First-principles data

We ran DFT-r2SCAN on a pair of substitutional tungsten (replacing ruthenium) and interstitial carbon atoms in Ru in No. 194 (cell with 96 lattice sites, defect–defect distance 3.60 Å, 2 bridging host atoms, C 6-fold coordinated to Ru) and found that its shortest C-Ru interatomic distance is 1.99 Å.